First-principles data

wurtzite Al0.67Sc0.33N with 16.7% Ga on the cation sublattice, (0001) film, in-plane biaxial strain +3%, a single quasi-random Al24Sc16Ga8N48 configuration / r²SCAN+rVV10 / volume per cation site: 23.80 Å³ / c/a lattice parameter ratio: 1.439 / ū (cell-averaged internal parameter): 0.4118 / average biaxial film stress σf (compressive negative): 7.8 GPa
gaseous Cu(acac)(CO), name: (acetylacetonato)(carbonyl)copper / binary-encounter-Bethe (BEB) theory on Hartree-Fock orbitals with an ωB97M-V threshold (remark: not checked against measurements; Hartree-Fock's electronic state may differ from DFT's) / maximum total EI cross section: 18.3 Å² / E(σ_max) for electron-impact ionization: 96 eV
Si32P4O74 supercell representing PSG with Si/P = 8, one He atom, lowest-energy interstitial site of one cell, centre 2.95 Å from the nearest pristine host atom, shortest contact with the host He···O 2.96 Å / r²SCAN+rVV10 (remark: not checked against measurements; the glass is a bond-switching model) / ΔE_sol (free gas → dissolved state, negative if exothermic): -0.04 eV / ZPE term in the dissolution energy: 0.02 eV
the reaction Al(C2H5)Cl* → Al(C2H5)* + Cl* on Al/Ir-terminated IrAl(110) / rev-vdW-DF2 (remark: this method puts whole depositions too far uphill) / ΔE of reaction with adsorbates at infinite separation: 0.13 eV
adsorbed HCl on Si(111):F with every surface Si site bearing one F, intact molecule, surface coverage 0.87 nm^-2 / rev-vdW-DF2//r²SCAN+rVV10 (remark: not checked against measurements; an idealized termination) / electronic adsorption energy ΔE_ads, exothermic negative: -0.10 eV
amorphous multicomponent oxide with In, Ga and Zn cations in a mole ratio of 1:1:4, Ga atom (neighbours O at 1.79, 1.87, 1.87 and 1.90 Å; nearest metal Ga at 3.03 Å; 4.38 Å from the defect) at an O vacancy (charge +1; the missing O was bonded to 1 In, 1 Ga and 2 Zn; nearest metals Ga at 1.8 Å, Zn at 2.2 Å, In at 2.5 Å, Zn at 2.6 Å and Zn at 3.2 Å) / HSE06 on r²SCAN geometries (remark: not checked against measurements; a learned potential made the glass; this method's Ga and In couplings were 30 to 70% too small in two measured radicals; the isotropic part lacks core polarization; this form is never the stable one in HSE06) / ⁶⁹Ga isotropic hyperfine coupling constant: 105 MHz / ⁶⁹Ga hyperfine tensor eigenvalue closest to zero: 100 MHz / gallium-69 principal hyperfine parameter A of intermediate magnitude: 100 MHz / ⁶⁹Ga hyperfine tensor eigenvalue of greatest magnitude: 115 MHz
NiAs-type RhTe, after r2SCAN structural relaxation / LAK + Boltzmann transport with a constant mean free path (remark: not checked against measurements) / transverse orbital magnetoresistance Δρ/ρ at Bλ = 100 T nm (averaged over three axes): 1.5 % / transverse orbital magnetoresistance Δρ/ρ at Bλ = 1000 T nm (averaged over three axes): 35 % / orbital contribution to the longitudinal magnetoresistance at Bλ = 100 T nm, averaged over x, y and z: 0.66 % / orbital contribution to the longitudinal magnetoresistance at Bλ = 1000 T nm, averaged over x, y and z: 13 %
the gas-phase dissociation Ti(OMe)⁻ → Ti + OCH3⁻ / ωB97M-V//ωB97X-D3(BJ) (remark: not checked against measurements; a ground state's spin is unsure) / fragmentation energy at 0 K: 3.11 eV
YAG (Y3Al5O12), B_i defect / HSE06 (remark: a lower state may be missing; the host's gap may be too narrow; this method missed its lab check) / ε(+/3+) − Ev: 4.61 eV / Ec − ε(+/3+): 1.68 eV
reaction Ru(Me-amd)2* + H* → Ru(Me-amd)* + HMe-amd* on Ru/Si-terminated CsCl-type RuSi(110), HMe-amd: N,N'-dimethylacetamidine, Me-amd: N,N'-dimethylacetamidinate / rev-vdW-DF2 (remark: this method missed its lab check; the barrier may be far too high, as the path may not begin at the reactant's lowest pose; DFT didn't follow the whole path) / reaction barrier referenced to the separately adsorbed reactants: 2.07 eV
reaction Ir(acac)3* → Ir(acac)2* + acac* on Ir(111) precovered with 1.2 acac per nm², 1.61 nm² cell, acac: acetylacetonate / rev-vdW-DF2 (remark: this method missed its lab check on clean surfaces' barriers; the barrier may be far too high, as the path may not begin at the reactant's lowest pose; DFT didn't follow the whole path) / activation energy (Ea) relative to the adsorbed reactant state: 1.32 eV
the gas-phase dissociation GaCl(PH3)⁺ → Ga(PH3)⁺ + Cl / ωB97M-V//ωB97X-D3(BJ) (remark: not checked against measurements) / fragmentation energy at 0 K: 1.66 eV